Calculated properties

silicon (Si) in Fd-3m, Si-site Au at a perfect (undissociated) screw dislocation, Burgers vector 1/2⟨110⟩, line along ⟨110⟩, core structure: glide set, reconstructed with a double period, one defect per 15.4 Å of line by HSE06 on r2SCAN geometries (remark: the same calculation in r2SCAN missed its lab check) -> dislocation binding energy of the defect with charge 0, positive if attractive 1.69 eV, dislocation binding energy of the defect with charge +1, positive if attractive 1.81 eV, dislocation binding energy of the defect with charge -1, positive if attractive 1.72 eV
gallium arsenide (GaAs) in F-43m, N_As at the As core of the 30° Shockley partial dislocation, Burgers vector 1/6⟨112⟩, line along ⟨110⟩, glide plane (111), core structure: glide set, with its core atoms paired along the line, one defect per 16.0 Å of line by HSE06 on r2SCAN geometries (remark: the same calculation in r2SCAN missed its lab check in Si) -> dislocation binding energy of the defect with charge 0, positive if attractive 0.64 eV
silicon carbide (SiC) in F-43m, H_i at the 30° Si-core Shockley partial, Burgers vector 1/6⟨112⟩, line along ⟨110⟩, glide plane (111), core structure: glide set, with its core atoms paired along the line, one defect per 12.3 Å of line by HSE06 on r2SCAN geometries (remark: the same calculation in r2SCAN missed its lab check in Si) -> segregation energy to the dislocation with E<sub>F</sub> at VBM + 0.77 eV, sign chosen so that positive means attraction 1.42 eV, segregation energy to the dislocation with E<sub>F</sub> at VBM + 2.23 eV, sign chosen so that positive means attraction 0.46 eV
indium phosphide (InP) in F-43m, substitutional As on the P site at the In-core 30° Shockley partial, Burgers vector 1/6⟨112⟩, line along ⟨110⟩, glide plane (111), core structure: glide set, with its core atoms paired along the line, one defect per 16.7 Å of line by HSE06 on r2SCAN geometries (remark: the same calculation in r2SCAN missed its lab check in Si) -> dislocation binding energy of the defect with charge 0, positive if attractive 0.11 eV